Computed values

Ta-Ir-In compound TaIr$_{2}$In (I4/mmm)
functional: PET-OMAD-S (machine-learned potential)
B$_{0}$: 250 GPa